Calculated properties

## lithium trititanate (P21/m), Ta-on-Ti substitution (Ta(Ti)) (site 3 of 3), site fraction 1/12
PET-OMat-S (machine-learned potential) results
substitution energy: 0.57 eV

## HfNiP (P-6m2), Fe-on-Ni substitution (Fe(Ni)), site fraction 1/12
MACE-MPA-0 (machine-learned potential) results
substitution energy: 0.67 eV

## RbLiCrO4 (P63), Zn-on-Li substitution (Zn(Li)), site fraction 1/6
r2SCAN results
remark: doubtful
substitution energy: 2.11 eV

## In4Ga4P3As5 (Pm), C-on-As substitution (C(As)) (site 3 of 5), site fraction 1/10
r2SCAN results
remark: doubtful
substitution energy: 2.83 eV

## xifengite (Fe5Si3), vanadium-on-Fe substitution (8-fold site), site fraction 1/20
r2SCAN results
remark: doubtful
substitution energy: 0.10 eV

## Au5Sn (R32), Pb-on-Sn substitution (Pb(Sn)), site fraction 1/4
MACE-MPA-0 (machine-learned potential) results
substitution energy: 0.36 eV

## Zr2IrNi3Si4 (P-4m2), Hf-on-Zr substitution (Hf(Zr)), site fraction 1/8
PET-OMAD-S (machine-learned potential) results
substitution energy: 0.35 eV

## ordered ZnSe0.375Te0.625 (P3m1), Sb-on-Te substitution (Sb(Te)) (site 5 of 5), site fraction 1/15
PBEsol results
substitution energy: 1.47 eV

## NbRhSi (Pnma), Co-on-Rh substitution (Co(Rh)), site fraction 1/8
HSE06 results
remark: doubtful: it includes the strain energy of another functional's geometry
substitution energy: 1.50 eV

## L12 TiPd3 (Pm-3m), Nb substituting for Ti, 1 in 8
r2SCAN+D3(BJ) results
substitution energy: 1.45 eV

## In2AlAs3 (C2221), Ge-on-As substitution (Ge(As)) (next to 2 Al and 2 In), site fraction 1/12
HSE06 results
substitution energy: 1.96 eV

## Zr3Al2O (P4132), S-on-O substitution (S(O)), site fraction 1/4
HSE06 results
substitution energy: 2.15 eV

## Mn6FeGaN2 (Fm-3m), P-on-N substitution (P(N)), site fraction 1/8
PBEsol results
remark: doubtful
substitution energy: 3.21 eV

## HfSnS2Te2 (P-3m1), Se substituting for S, 1 in 8
optB88-vdW results
remark: doubtful: it includes the strain energy of another functional's geometry
substitution energy: 0.22 eV

## Hf3SnO8 (P2), Ta substituting for Hf (site 1 of 3), 1 in 6
HSE06 results
remark: doubtful: it includes the strain energy of another functional's geometry
substitution energy: 3.59 eV

## bismuth tantalate (Pnc2), Sb-on-Bi substitution (Sb(Bi)), site fraction 1/4
WC results
remark: doubtful: it includes the strain energy of another functional's geometry
substitution energy: 0.23 eV

## Cd2ZnTe3 (P1), Cu-on-Zn substitution (Cu(Zn)) (site 2 of 2), site fraction 1/4
MACE-MPA-0 (machine-learned potential) results
substitution energy: 0.75 eV

## cubic barium disilicide, N-on-Si substitution (N(Si)), site fraction 1/32
PBEsol results
substitution energy: 1.32 eV

## Mg3PtAl3Ge2 (P-62m), Si-on-Ge substitution (Si(Ge)), site fraction 1/6
PET-OMat-S (machine-learned potential) results
substitution energy: 0.20 eV

## ordered Sn0.125Ge0.125Si0.75 (P3m1), Ga-on-Ge substitution (Ga(Ge)), site fraction 1/4
PET-MAD-S 1.6 (machine-learned potential) results
substitution energy: 0.21 eV

## platinum(II) sulfide (P42/m), Zr-on-Pt substitution (Zr(Pt)) (site 1 of 3), site fraction 1/16
vdW-DF2 results
remark: doubtful: it includes the strain energy of another functional's geometry
substitution energy: -2.20 eV

## W3MoCrN5 (P3m1), Ta-on-W substitution (Ta(W)) (site 2 of 3), site fraction 1/12
PET-OMAD-S (machine-learned potential) results
substitution energy: -2.25 eV

## SrCu2SiS4 (I-42m), Bi-on-Si substitution (Bi(Si)), site fraction 1/4
PET-MAD-S 1.6 (machine-learned potential) results
substitution energy: 3.29 eV

## Ti2Zn5Sn (Pbam), Zr-on-Ti substitution (Zr(Ti)), site fraction 1/8
PET-OMat-S (machine-learned potential) results
substitution energy: -0.26 eV